Calculated properties

[binary-encounter-Bethe (BEB) theory on Hartree-Fock orbitals with an ωB97M-V threshold] gaseous NbF5(NCMe), name: (acetonitrile)pentafluoroniobium (remark: not checked against measurements; its ionization threshold is unsure): total electron-impact ionization cross section at 15 eV = 0.0736 Å², total electron-impact ionization cross section at 20 eV = 1.37 Å², total electron-impact ionization cross section at 30 eV = 5.57 Å², total electron-impact ionization cross section at 50 eV = 10.1 Å², total electron-impact ionization cross section at 70 eV = 12.1 Å², total electron-impact ionization cross section at 100 eV = 13.0 Å²